First-principles data

V2Cr2O3F9 in C2, No. 5 was studied in r²SCAN, where its computed gap between occupied and unoccupied bands at the sampled k-points (may overestimate the band gap, reported as 0 below 0.1 eV) equals 0.46 eV.